| Crystal | Case | Functional | Remark | Formation energy with E_F pinned to the electrode's Fermi level, against fcc Al and hcp Hf [eV] |
|---|---|---|---|---|
| Al on Hf's site in a stack of amorphous HfO2 between TiN(001) electrodes with 5.2 more O per nm² | 3.1 Å from the electrode's outer plane at interface 1, in the amorphous HfO2, at a site bonded to 1 N + 7 O, 8.6×10¹³ per cm² | r²SCAN | one site in one model; the defect moves or rebonds away from this site; includes a wider rearrangement of the stack; not checked against measurements | 1.95 |